First-principles data

Q: What does r2SCAN give for an In atom (neighbours O at 2.14, 2.16, 2.16, 2.17 and 2.27 Å; nearest metal Zn at 3.00 Å; 3.46 Å from the defect) at interstitial H (charge 0; as H on metal; nearest metals Zn at 1.8 Å, Zn at 1.8 Å, In at 2.1 Å, Zn at 2.9 Å and In at 3.5 Å) in non-crystalline In–Ga–Zn oxide with [In]:[Ga]:[Zn] = 5:1:6 (remark: a learned potential made the glass; the structure isn't a minimum in HSE06; this form is never the stable one in HSE06)?
A: The net s spin on the atom (in its PAW sphere) is -0.002 electrons, the net p spin on the atom (in its PAW sphere) is -0.002 electrons and the net d spin on the atom (in its PAW sphere) is 0.000 electrons.

Task: estimate the LAK on r2SCAN geometries result for an O atom (neighbours Ga at 1.85 Å (which has 3 O), Ga at 1.89 Å (4 O), In at 2.13 Å (6 O); 3.24 Å from the defect) at an O vacancy (charge +1; the missing O was bonded to 2 Ga and 1 Zn; nearest metals Ga at 2.3 Å, Zn at 2.7 Å, Ga at 3.2 Å, Ga at 3.3 Å and Zn at 3.5 Å) in InGaZnO4 with an amorphous structure (remark: a learned potential made the glass; this form is never the stable one in HSE06).
Answer: net s spin on the atom (in its PAW sphere) 0.006 electrons and net p spin on the atom (in its PAW sphere) 0.056 electrons

Task: estimate the HSE06 on r2SCAN geometries result for an In atom (neighbours O at 2.05, 2.06, 2.16, 2.25 and 2.42 Å; nearest metal Ga at 3.04 Å; 2.44 Å from the defect) at an O vacancy (charge +1; the missing O was bonded to 3 In; nearest metals In at 2.0 Å, In at 2.0 Å, In at 2.4 Å, Ga at 3.2 Å and In at 3.5 Å) in amorphous indium-gallium oxide (1:1 In:Ga) (remark: a learned potential made the glass; this form is never the stable one in HSE06).
Answer: net s spin on the atom (in its PAW sphere) 0.008 electrons, net p spin on the atom (in its PAW sphere) 0.003 electrons and net d spin on the atom (in its PAW sphere) 0.001 electrons

Q: What does LAK on r2SCAN geometries give for an H atom (neighbours Zn at 1.72 Å (which has 5 O), Ga at 1.95 Å (4 O); nearest O at 2.28 and 2.29 Å) with the most spin in its sphere at interstitial H (charge 0; as H on metal; nearest metals Zn at 1.7 Å, Ga at 1.9 Å, Ga at 2.7 Å, Zn at 2.9 Å and Ga at 2.9 Å) in amorphous gallium-zinc oxide (1:2 Ga:Zn) (remark: a learned potential made the glass; the structure isn't a minimum in HSE06; this form is never the stable one in HSE06)?
A: The net s spin on the atom (in its PAW sphere) is 0.223 electrons.

Q: What does r2SCAN give for a Ga atom (neighbours O at 1.81, 1.83 and 1.84 Å; nearest metal In at 2.81 Å; 2.96 Å from the defect) at an O vacancy holding one H (charge 0; as H on metal; the missing O was bonded to 3 In and 1 Ga; nearest metals Ga at 1.8 Å, In at 2.2 Å, In at 2.4 Å, In at 2.8 Å and Ga at 3.0 Å) in amorphous In-Ga oxide (In:Ga = 1:2) (remark: a learned potential made the glass; this form is never the stable one in HSE06)?
A: The net s spin on the atom (in its PAW sphere) is 0.050 electrons, the net p spin on the atom (in its PAW sphere) is 0.078 electrons and the net d spin on the atom (in its PAW sphere) is 0.020 electrons.

Q: What does LAK on r2SCAN geometries give for an O atom (neighbours Ga at 1.83 Å (which has 4 O), Zn at 1.96 Å (3 O), In at 2.08 Å (6 O); 3.22 Å from the defect) at an O vacancy (charge +1; the missing O was bonded to 1 In, 1 Ga and 2 Zn; nearest metals Zn at 1.9 Å, Zn at 1.9 Å, Ga at 2.0 Å, In at 2.4 Å and In at 3.3 Å) in non-crystalline In–Ga–Zn oxide with [In]:[Ga]:[Zn] = 2:3:1 (remark: a learned potential made the glass; the structure isn't a minimum in HSE06; this form is never the stable one in HSE06)?
A: The net s spin on the atom (in its PAW sphere) is 0.006 electrons and the net p spin on the atom (in its PAW sphere) is 0.045 electrons.

Task: estimate the HSE06 on r2SCAN geometries result for an H atom (neighbours In at 1.86 Å (which has 5 O), In at 1.93 Å (5 O); nearest O at 2.47 and 2.51 Å) at an O vacancy holding one H (charge 0; as H on metal; the missing O was bonded to 3 In; nearest metals In at 1.6 Å, In at 2.1 Å, In at 2.4 Å, In at 3.1 Å and In at 3.8 Å) in In2O3 with an amorphous structure (remark: a learned potential made the glass; this form is never the stable one in HSE06).
Answer: net s spin on the atom (in its PAW sphere) 0.003 electrons

Q: What does r2SCAN give for an H atom (neighbours Ga at 1.62 Å (which has 4 O), Ga at 2.13 Å (3 O); nearest O at 2.60 and 2.74 Å) at an O vacancy holding one H (charge 0; as H on metal; the missing O was bonded to 3 Ga; nearest metals Ga at 1.8 Å, Ga at 2.0 Å, Ga at 2.2 Å, Ga at 3.2 Å and Ga at 3.3 Å) in Ga2O3 with an amorphous structure (remark: a learned potential made the glass; this form is never the stable one in HSE06)?
A: The net s spin on the atom (in its PAW sphere) is 0.010 electrons.

Q: What does LAK on r2SCAN geometries give for an O atom (neighbours Zn at 1.97 Å (which has 4 O), Zn at 1.98 Å (4 O), In at 2.14 Å (5 O), In at 2.22 Å (5 O); 2.64 Å from the defect) at interstitial H (charge 0; as H on metal; nearest metals Zn at 1.7 Å, In at 2.4 Å, Zn at 3.0 Å, In at 3.2 Å and Zn at 3.2 Å) in amorphous In-Ga-Zn oxide (In:Ga:Zn = 4:2:3) (remark: a learned potential made the glass; the structure isn't a minimum in HSE06; this form is never the stable one in HSE06)?
A: The net s spin on the atom (in its PAW sphere) is 0.003 electrons and the net p spin on the atom (in its PAW sphere) is 0.065 electrons.

Q: What does r2SCAN give for an O atom (neighbours In at 2.17 Å (which has 5 O), In at 2.18 Å (6 O), In at 2.22 Å (5 O), In at 2.29 Å (6 O); 3.82 Å from the defect) at an O vacancy holding one H (charge 0; as H on metal; the missing O was bonded to 2 In and 1 Ga; nearest metals In at 1.9 Å, In at 2.0 Å, Ga at 2.7 Å, In at 3.4 Å and In at 3.6 Å) in amorphous indium-gallium oxide (2:1 In:Ga) (remark: a learned potential made the glass; it may ionize in a larger cell; this form is never the stable one in HSE06)?
A: The net s spin on the atom (in its PAW sphere) is 0.007 electrons and the net p spin on the atom (in its PAW sphere) is 0.063 electrons.

Task: estimate the LAK on r2SCAN geometries result for an In atom (neighbours O at 2.14, 2.14, 2.18, 2.23, 2.34 and 2.35 Å; nearest metal In at 3.13 Å; 4.42 Å from the defect) at an O vacancy (charge +1; the missing O was bonded to 3 In; nearest metals In at 2.0 Å, In at 2.0 Å, In at 2.2 Å, Ga at 3.5 Å and Zn at 3.7 Å) in non-crystalline In–Ga–Zn oxide with [In]:[Ga]:[Zn] = 3:1:2 (remark: a learned potential made the glass; this form is never the stable one in HSE06).
Answer: net s spin on the atom (in its PAW sphere) 0.004 electrons, net p spin on the atom (in its PAW sphere) 0.003 electrons and net d spin on the atom (in its PAW sphere) 0.001 electrons

Q: What does r2SCAN give for a Ga atom (neighbours O at 1.81, 1.84 and 1.86 Å; nearest metal Ga at 2.84 Å; 1.74 Å from the defect) with the most spin in its sphere at an O vacancy holding one H (charge 0; as H on metal; the missing O was bonded to 3 Ga; nearest metals Ga at 1.6 Å, Ga at 1.7 Å, Ga at 1.9 Å, Zn at 3.2 Å and Ga at 3.3 Å) in amorphous gallium-zinc oxide (5:1 Ga:Zn) (remark: a learned potential made the glass; this form is never the stable one in HSE06)?
A: The net s spin on the atom (in its PAW sphere) is 0.084 electrons, the net p spin on the atom (in its PAW sphere) is 0.094 electrons and the net d spin on the atom (in its PAW sphere) is 0.010 electrons.

Q: What does LAK on r2SCAN geometries give for an O atom (neighbours In at 2.07 Å (which has 4 O), Zn at 2.10 Å (5 O), In at 2.12 Å (5 O), In at 2.16 Å (5 O); 2.83 Å from the defect) with the most spin in its sphere at an O vacancy (charge +1; the missing O was bonded to 3 In; nearest metals In at 2.2 Å, In at 2.2 Å, In at 2.4 Å, Zn at 3.2 Å and Zn at 3.4 Å) in amorphous indium-zinc oxide (1:1 In:Zn) (remark: a learned potential made the glass; it may ionize in a larger cell; this form is never the stable one in HSE06)?
A: The net s spin on the atom (in its PAW sphere) is 0.010 electrons and the net p spin on the atom (in its PAW sphere) is 0.084 electrons.

Q: What does LAK on r2SCAN geometries give for an H atom (neighbours Ga at 1.75 Å (which has 3 O); nearest O at 2.58 and 2.80 Å; H at 0.936 Å) at an O vacancy holding two H (charge +1; as H2; the missing O was bonded to 1 In and 2 Ga; nearest metals Ga at 1.9 Å, Ga at 2.2 Å, In at 2.4 Å, Ga at 3.3 Å and Ga at 3.6 Å) in amorphous indium-gallium oxide (1:5 In:Ga) (remark: a learned potential made the glass; this form is never the stable one in HSE06)?
A: The net s spin on the atom (in its PAW sphere) is 0.045 electrons.

Q: What does r2SCAN give for an O atom (neighbours Zn at 1.89 Å (which has 2 O), Zn at 1.99 Å (4 O), Zn at 2.06 Å (4 O), In at 2.11 Å (5 O); 2.77 Å from the defect) at an O vacancy holding one H (charge 0; as H on metal; the missing O was bonded to 1 In and 3 Zn; nearest metals Zn at 2.0 Å, Zn at 2.2 Å, Zn at 2.3 Å, In at 2.4 Å and Zn at 2.7 Å) in amorphous indium-zinc oxide (1:2 In:Zn) (remark: a learned potential made the glass; it may ionize in a larger cell; this form is never the stable one in HSE06)?
A: The net s spin on the atom (in its PAW sphere) is 0.007 electrons and the net p spin on the atom (in its PAW sphere) is 0.073 electrons.

Q: What does HSE06 on r2SCAN geometries give for an O atom (neighbours Ga at 1.85 Å (which has 3 O), Ga at 1.88 Å (4 O), Zn at 1.98 Å (5 O); 2.97 Å from the defect) at an O vacancy (charge +1; the missing O was bonded to 1 In, 1 Ga and 1 Zn; nearest metals Ga at 2.1 Å, In at 2.1 Å, Zn at 2.5 Å, Zn at 3.2 Å and Ga at 3.4 Å) in non-crystalline In–Ga–Zn oxide with [In]:[Ga]:[Zn] = 1:3:6 (remark: a learned potential made the glass; this form is never the stable one in HSE06)?
A: The net s spin on the atom (in its PAW sphere) is 0.008 electrons and the net p spin on the atom (in its PAW sphere) is 0.053 electrons.